First-principles data

Formula  Space group  System  Method  Remark  Result  experiment
RuCoPtNi  P4mm  (110) surface, 5.6 Å film  DFT (PBEsol)  doubtful  total magnetic moment per atom 0.3 μB/atom  -
CFeO2Sr  #123  N dopant on a C site, 16.7% N  DFT (PBEsol)  -  a-axis lattice constant 3.967 angstrom; cell length c 3.596 angstrom; mean dopant–neighbour distance over the 2 closest atoms 1.786 angstrom; relative variation of the volume per atom -0.618 %  -
Pb3Sn2GeP6  P31m  -  PBE+D3  doubtful: it includes the strain energy of another functional's geometry  alloy formation enthalpy from the P3m1 parent compounds PbSnP2 and PbGeP2 -3.488 meV atom⁻¹  -
MgO  Fm-3m  -  revPBE+D3(BJ)  -  bulk modulus B_0 155 GPa  bulk modulus 160 GPa (periclase, single crystal, 298 K, adiabatic)
MgN8Si4Zn3  #1  -  GLLB-SC  -  hole eff. mass (directional harmonic avg.) 1.296 m₀  -
C2GeMo(11-20) surface  #156  4.8 Å film  DFT (PBE)  -  computed bandgap energy 0.0 eV  -
C2Hf3N3SiZr3(010) surface  #8  15.0 Å film  DFT (PBEsol)  -  N(E) within ~0.2 eV of E_F 0.318 states/eV per atom  -
gallium aluminum antimonide (GaAl2Sb3)  #156  (11-20)-oriented surface, 10.9 Å film  DFT (PBEsol)  -  average nearest-neighbor distance 2.644 angstrom; vertical distance between the film's topmost and bottommost nuclei 9.239 angstrom; minimum atomic pair distance r_min 2.617 angstrom  -
Hf2CuAl3 intermetallic  #166  Pb dopant on an Al site, 1 in 12  DFT (PBE)  -  a-axis lattice constant 5.322 angstrom; cell length c 12.52 angstrom; mean dopant–neighbour distance over the 6 closest atoms 2.759 angstrom; relative variation of the volume per atom 2.568 %  -
zirconium titanium silicide (ZrTiSi2)  #26  neutral vacancy on the Zr sublattice, 32-atom cell, from the pure elements  DFT (PBE)  doubtful: it includes the strain energy of another functional's geometry  E_f 3.4 eV  -
C2SiTa  #186  Al dopant on a Si site, 1 in 8  DFT-LDA  -  N(E) within ~0.4 eV of E_F 0.322 states/eV per atom  -
Br2MoO2  #9  freestanding sheet, 1 layer  vdW-DF2  -  E_vac − E_VBM 6.8 eV  -
BO4Ta  #141  Cd dopant on a B site, 1 in 6  MACE-MPA-0+D3(BJ) (machine-learned potential)  -  substitution energy E_sub 8.0 eV  -
NiAs-type CrSb(10-10) surface  -  6.7 Å film  DFT-LDA  doubtful  N(E) within ~0.2 eV of E_F 0.876 states/eV per atom  -
CdMnS2  R3m  (11-20) surface, 8.2 Å film  DFT (PBE)  not the ground state  max. atomic spin moment m_s 4.295 μ_B  -
Ti2AgIn intermetallic  #99  neutral In on the Ti site (next to 2 Ag, 4 In and 8 Ti), 32-atom cell  r2SCAN+SOC  -  N(E) within ~0.4 eV of E_F 0.783 states/eV per atom  -
rock-salt SrTe  Fm-3m  -  DFT (PBEsol)  -  enthalpy of formation -1.7 eV per atom  -
PtPdNi2 intermetallic  #47  -  MACE-MPA-0 (machine-learned potential)  without LO-TO splitting  highest phonon wavenumber at q = 0 (without LO–TO splitting) 220 cm⁻¹  -
BInPSb  #156  -  DFT (PBEsol)  -  elastic modulus C33 205.6 GPa; elastic modulus C44 33.80 GPa; Poisson's ratio (Hill) 0.245; Vickers hardness (empirical model) 7.162 GPa; speed of sound (longitudinal, polycrystalline) 5.111 km/s; aggregate shear-wave velocity V_S 2.969 km/s  -
HfTaTe4  P2/m  sheet, 1 layer  PBE+D3(BJ)  -  cleavage energy E_cl 0.6 J m-2  -
PbCd4S5  C2/m  (010) surface, 3.9 Å film  WC  -  conduction band minimum below the vacuum level 3.5 eV  -
Ba3O14P2TeZn3  #150  As dopant on a P site, 1 in 4  HSE06@PBE  -  computed widest gap in the density of states around E_F 4.539 eV; computed gap between the highest occupied and lowest unoccupied levels 4.539 eV  -
Ti5Al2C3  R-3m  neutral C vacancy (site 1 of 2), 40-atom cell  DFT (PBEsol)  -  mean outward displacement of first-shell atoms from the defect site 0.062 angstrom; largest displacement of a host atom 0.064 angstrom  -
indium scandium oxide (InScO3)  #194  neutral vacancy on the O sublattice (4-fold site), 30-atom cell, from the pure elements  DFT (PBE)  doubtful: it includes the strain energy of another functional's geometry  E_f 4.4 eV  -